Calculated properties

A Ga atom (bonded to 4 O at 1.82 to 1.92 Å) (the higher in coupling of 2 such) in amorphous In-Ga oxide (In:Ga = 1:2) (defect-free, quenched sample 2) was studied in HSE06 on r2SCAN geometries (remark: such values missed their lab check; a learned potential made the glass), where its quadrupole coupling C_Q of ⁷¹Ga equals 21.2 MHz.

Within LAK on r2SCAN geometries, a Ga atom (bonded to 4 O at 1.82 to 1.90 Å) in InGaZnO4 (amorphous, quench rate = 270 K/ps) (defect-free quenched configuration #4) (remark: such values missed their lab check; a learned potential made the glass) is found to have a quadrupole coupling C_Q of ⁷¹Ga of -17.4 MHz.

A Ga atom (bonded to 5 O; 2.97 Å from the defect) at an O vacancy (charge 0; the missing O was bonded to 3 Ga; nearest metals Ga at 1.4 Å, Ga at 1.6 Å, Ga at 2.1 Å, Ga at 3.0 Å and Ga at 3.4 Å) in amorphous Ga2O3 was studied in LAK on r2SCAN geometries (remark: such values missed their lab check; a learned potential made the glass), where its quadrupole coupling C_Q of ⁷¹Ga equals 15.6 MHz.

A Ga atom (bonded to 4 O; 3.11 Å from the defect) at interstitial H (charge -1; as H on metal; nearest metals In at 1.8 Å, In at 2.0 Å, Ga at 2.8 Å, In at 3.0 Å and Ga at 3.1 Å) in amorphous In-Ga-O with In:Ga = 3:1 was studied in HSE06 on r2SCAN geometries (remark: such values missed their lab check; a learned potential made the glass; usually not the lowest form at this charge), where its quadrupole coupling C_Q of ⁷¹Ga equals 18.0 MHz.

A Ga atom (bonded to 4 O; 3.58 Å from the defect) at interstitial H (charge +1; as a hydroxyl; nearest metals Zn at 2.5 Å, In at 2.7 Å, Zn at 2.8 Å, Ga at 3.0 Å and Zn at 3.0 Å) in amorphous oxide with a metal composition of In:Ga:Zn = 1:3:2 was studied in LAK on r2SCAN geometries (remark: such values missed their lab check; a learned potential made the glass), where its quadrupole coupling C_Q of ⁷¹Ga equals 8.4 MHz.